| Crystal | Symmetry | System | Functional | Remark | Result |
|---|---|---|---|---|---|
| sapphire (Al2O3) | - | Pb substitutional on Al (Pb_Al), charge +1, atom: Al with 6 O at 1.84 to 2.02 Å, 2.9 Å from the defect | r²SCAN ΔSCF | such values missed their lab check, which had only other elements | Al 2p core-level shift relative to the perfect crystal 0.51 eV; Al 2p initial-state CLS vs. defect-free bulk 0.55 eV; final-state relaxation contribution to the Al 2p BE shift from the perfect-lattice value -0.04 eV |
| non-crystalline Al2O3 layer over a non-crystalline InGaZnO4 underlayer | - | Al atom (bonded to 3 O at 1.75 to 1.79 Å and 1 N at 1.85 Å; bonded to the added N; 3.7 Å into the amorphous Al2O3 from the interface) at an O vacancy with added N (charge -1; 2.6 Å into the amorphous Al2O3 from the interface) in a stack | PBEsol ΔSCF on HSE06 geometries | atoms' shifts narrowly missed their lab check; one small model of the interface; includes a wider rearrangement of the stack; the frozen core made Al's shifts 12% off in test molecules | Al 2p core-level shift relative to the same atom in the defect-free structure -0.29 eV; initial-state contribution to the Al 2p core-level shift relative to the same atom without the defect -0.15 eV; final-state term of ΔE_B(Al 2p) relative to the same atom in the defect-free model -0.14 eV |
| Si-I | - | Al-F pair (Al_Si–F_i), charge 0, atom: Al with 1 F at 1.79 Å and 3 Si at 2.39 Å, part of the defect | r²SCAN ΔSCF | such values missed their lab check, which had only other elements; one k-point can split like atoms by about 0.3 eV | Al 2p XPS chemical shift vs. Al on the Si site (q = -1) 1.32 eV; initial-state term of ΔE_B(Al 2p) (reference: Al on the Si site, defect charge -1) 1.08 eV; final-state relaxation contribution to the Al 2p BE shift (reference: Al on the Si sublattice at charge -1) 0.24 eV |
| amorphous Al2O3 on amorphous SiO2 | - | Al atom (bonded to 4 O at 1.75 to 1.85 Å; 3.6 Å from the defect's centre; 1.5 Å into the amorphous Al2O3 from the interface) at interstitial H (charge +1; 4.0 Å into the amorphous Al2O3 from the interface) in a stack | r²SCAN ΔSCF on HSE06 geometries | atoms' shifts narrowly missed their lab check; one small model of the interface; the frozen core made Al's shifts 12% off in test molecules | Al 2p core-level shift relative to the same atom in the defect-free structure 0.54 eV |
| Al2O3/GaAs(001) stack (As-terminated substrate) | - | Al atom (bonded to 6 O at 1.84 to 2.03 Å; 6.1 Å into the amorphous Al2O3 from the interface) in a stack | r²SCAN ΔSCF on HSE06 geometries | atoms' shifts narrowly missed their lab check; one small model of the interface; the frozen core made Al's shifts 12% off in test molecules | E_B − ⟨E_B⟩ for Al 2p (average taken inside the amorphous Al2O3) 0.00 eV |
| o-Hf0.5Zr0.5O2(100) on a-Al2O3 | - | Al atom (bonded to 6 O at 1.92 to 2.01 Å; 1.0 Å into the amorphous Al2O3 from the interface) in a stack | HSE06 ΔSCF | atoms' shifts narrowly missed their lab check; one small model of the interface; the alloy is an ordered stand-in; the frozen core made Al's shifts 12% off in test molecules | E_B − ⟨E_B⟩ for Al 2p (average taken inside the amorphous Al2O3) 0.25 eV |
| ordered Hf0.5Zr0.5O2 | Pc | Al-vacancy pair (Al_Hf–V_O), polar orthorhombic phase, Hf and Zr in alternate (001) planes, charge +1, on the O site with 2 Hf at 2.04 to 2.13 Å and 1 Zr at 2.17 Å, atom: Al with 5 O at 1.83 to 1.93 Å, part of the defect | r²SCAN ΔSCF | such values missed their lab check, which had only other elements | Al 2p XPS chemical shift vs. Al on the Hf site (q = -1) 0.15 eV; initial-state term of ΔE_B(Al 2p) (reference: Al on the Hf site, defect charge -1) 0.13 eV; final-state relaxation contribution to the Al 2p BE shift (reference: Al on the Hf sublattice at charge -1) 0.02 eV |
| 2H-AlN | - | C substitutional on Al (C_Al), charge +1, atom: Al with 4 N at 1.86 to 2.00 Å, 3.1 Å from the defect | PBEsol ΔSCF on r²SCAN geometries | such values missed their lab check, which had only other elements | Al 2p core-level shift relative to the perfect crystal 0.66 eV |
| Al2O3/GaN(0001) | - | Al atom (bonded to 4 O at 1.72 to 1.81 Å; 4.6 Å into the amorphous Al2O3 from the interface at the Ga face (0001) of GaN) in a stack | HSE06 ΔSCF | atoms' shifts narrowly missed their lab check; one small model of the interface; the glass has partly ordered; the frozen core made Al's shifts 12% off in test molecules | E_B − ⟨E_B⟩ for Al 2p (average taken inside the amorphous Al2O3) -0.20 eV |
| amorphous Al2O3 between Pt(111) electrodes | - | Al atom (bonded to 5 O at 1.73 to 2.00 Å; 4.1 Å into the amorphous Al2O3 from the electrode's outer plane) in a stack | LAK ΔSCF on r²SCAN geometries | atoms' shifts narrowly missed their lab check; one small model of the interface; the shift's zero is unsure by a few tenths of an eV; the frozen core made Al's shifts 12% off in test molecules | Al 2p XPS chemical shift referenced to the average binding energy of amorphous Al2O3 sites 3 to 5.5 Å from the metal -0.60 eV |
| rutile SnO2 | P42/mnm | Al-Nb pair (Al_Sn–Nb_Sn), charge 0, atom: Al with 6 O at 1.91 to 2.09 Å, part of the defect | HSE06 ΔSCF on r²SCAN geometries | such values missed their lab check, which had only other elements | Al 2p XPS chemical shift vs. Al on the Sn site (q = -1) 0.76 eV |
| amorphous Al2O3 between Mo(110) electrodes with 6.2 more O per nm² | - | Al atom (bonded to 4 O at 1.80 to 1.96 Å and 2 Mo at 2.70 to 2.78 Å; 1.6 Å from the defect's centre; 2.4 Å into the amorphous Al2O3 from the electrode's outer plane) at an O vacancy (1.2 Å outside the electrode's outer plane) in a stack | LAK ΔSCF on r²SCAN geometries | atoms' shifts narrowly missed their lab check; one small model of the interface; the stack has a lower, rebuilt form; the frozen core made Al's shifts 12% off in test molecules | Al 2p core-level shift relative to the same atom in the defect-free structure -0.82 eV |
| anatase (TiO2) | - | Al-vacancy pair (Al_Ti–V_O), charge +1, atom: Al with 5 O at 1.77 to 1.86 Å, part of the defect | r²SCAN ΔSCF | such values missed their lab check, which had only other elements; HSE06 may give another structure | Al 2p XPS chemical shift vs. Al on the Ti site (q = -1) 0.06 eV; initial-state term of ΔE_B(Al 2p) (reference: Al on the Ti site, defect charge -1) 0.04 eV; final-state relaxation contribution to the Al 2p BE shift (reference: Al on the Ti sublattice at charge -1) 0.02 eV |
| non-crystalline ZrO2 layer over a non-crystalline Al2O3 underlayer | - | Al atom (bonded to 3 O at 1.79 to 1.84 Å and 1 Al at 2.62 Å; 1.5 Å from the defect's centre; 4.7 Å into the amorphous Al2O3 from the interface) at an O vacancy (charge 0; 5.2 Å into the amorphous Al2O3 from the interface) in a stack | r²SCAN ΔSCF on HSE06 geometries | atoms' shifts narrowly missed their lab check; one small model of the interface; the frozen core made Al's shifts 12% off in test molecules | Al 2p core-level shift with respect to the mean binding energy in the interior of a-Al2O3 without the defect -1.30 eV |
| rhombohedral perovskite AlLaO3 | - | lanthanum–oxygen divacancy (V_La–V_O), charge -1, atom: Al with 5 O at 1.78 to 1.88 Å, 2.1 Å from the defect | HSE06 ΔSCF on r²SCAN geometries | such values missed their lab check, which had only other elements | Al 2p core-level shift relative to the perfect crystal 0.04 eV |
| pseudomorphic In0.5Al0.5As on In0.5Ga0.5As(001) | - | Al atom (bonded to 4 As at 2.48 Å; 6.6 Å into the In0.5Al0.5As from the interface) in a stack | HSE06 ΔSCF | atoms' shifts narrowly missed their lab check; one small model of the interface; the alloy is an ordered stand-in; the frozen core made Al's shifts 12% off in test molecules | E_B − ⟨E_B⟩ for Al 2p (average taken inside the In0.5Al0.5As) 0.00 eV |
| amorphous Al2O3 on amorphous In3GaZn2O8 | - | Al atom (bonded to 4 O at 1.77 to 2.04 Å and 1 N at 2.00 Å; bonded to the added N; 0.3 Å into the amorphous In3GaZn2O8 from the interface) at an O vacancy with added NH (charge 0; 1.1 Å into the amorphous In3GaZn2O8 from the interface) in a stack | r²SCAN ΔSCF on HSE06 geometries | atoms' shifts narrowly missed their lab check; one small model of the interface; the frozen core made Al's shifts 12% off in test molecules; includes this model's interface dipole | Al 2p core-level shift with respect to the mean binding energy in the interior of a-Al2O3 without the defect -0.57 eV |
| amorphous Al2O3 layer between (001)-oriented TaN electrodes with an additional 4.8 oxygen atoms per square nanometre | - | Al atom (bonded to 5 O at 1.78 to 1.95 Å; 3.3 Å into the amorphous Al2O3 from the electrode's outer plane) in a stack | r²SCAN ΔSCF | atoms' shifts narrowly missed their lab check; one small model of the interface; the stack has a lower, rebuilt form; the shift's zero is unsure by a few tenths of an eV; the frozen core made Al's shifts 12% off in test molecules | Al 2p XPS chemical shift referenced to the average binding energy of amorphous Al2O3 sites 3 to 5.5 Å from the metal -0.20 eV |
| a-Al2O3 between tungsten (110) contacts | - | Al atom (bonded to 3 O at 1.82 to 1.95 Å and 4 W at 2.71 to 3.21 Å; 2.2 Å into the amorphous Al2O3 from the electrode's outer plane) in a stack | r²SCAN ΔSCF | atoms' shifts narrowly missed their lab check; one small model of the interface; the stack has a lower, rebuilt form; the shift's zero is unsure by a few tenths of an eV; the frozen core made Al's shifts 12% off in test molecules | Al 2p XPS chemical shift referenced to the average binding energy of amorphous Al2O3 sites 3 to 5.5 Å from the metal -1.86 eV |
| o-HfO2(100) on a-Al2O3 | - | Al atom (bonded to 6 O at 1.79 to 2.18 Å; 0.8 Å into the amorphous Al2O3 from the interface) in a stack | r²SCAN ΔSCF on HSE06 geometries | atoms' shifts narrowly missed their lab check; one small model of the interface; the frozen core made Al's shifts 12% off in test molecules | E_B − ⟨E_B⟩ for Al 2p (average taken inside the amorphous Al2O3) -0.59 eV |
| amorphous Al2O3 on amorphous InGa3Zn2O8 | - | Al atom (bonded to 5 O at 1.82 to 1.97 Å; 4.7 Å into the amorphous Al2O3 from the interface) in a stack | HSE06 ΔSCF | atoms' shifts narrowly missed their lab check; one small model of the interface; the frozen core made Al's shifts 12% off in test molecules | E_B − ⟨E_B⟩ for Al 2p (average taken inside the amorphous Al2O3) -0.24 eV |
| Al2O3/Al0.25Ga0.75N(0001) | - | Al atom (bonded to 4 O at 1.74 to 1.86 Å; 2.3 Å from the defect's centre; 4.1 Å into the amorphous Al2O3 from the interface at the N face (000-1) of Al0.25Ga0.75N) at an O vacancy (charge 0; 3.2 Å into the amorphous Al2O3 from the interface at the N face (000-1) of Al0.25Ga0.75N) in a stack | PBEsol ΔSCF on HSE06 geometries | atoms' shifts narrowly missed their lab check; one small model of the interface; the glass has partly ordered; the frozen core made Al's shifts 12% off in test molecules; includes this model's interface dipole | shift in the aluminum 2p core-electron binding energy from its mean inside the pristine Al0.25Ga0.75N 0.97 eV; Al 2p core-level shift in the initial-state approximation, relative to the average for atoms inside the Al0.25Ga0.75N in the absence of the defect 0.76 eV; Al 2p final-state shift vs. the average peak position in the interior of the pristine Al0.25Ga0.75N 0.21 eV |
| alpha-quartz SiO2 | P3221 | Al-S pair (Al_Si–S_O), charge -1, atom: Al with 3 O at 1.71 to 1.73 Å and 1 S at 2.21 Å, part of the defect | HSE06 ΔSCF on r²SCAN geometries | such values missed their lab check, which had only other elements | Al 2p XPS chemical shift vs. Al on the Si site (q = -1) 0.10 eV |
| amorphous Al2O3 on ZnO(11-20) | - | Al atom (bonded to 4 O at 1.77 to 1.79 Å; 0.8 Å into the amorphous Al2O3 from the interface) in a stack | HSE06 ΔSCF | atoms' shifts narrowly missed their lab check; one small model of the interface; the frozen core made Al's shifts 12% off in test molecules | E_B − ⟨E_B⟩ for Al 2p (average taken inside the amorphous Al2O3) -0.08 eV |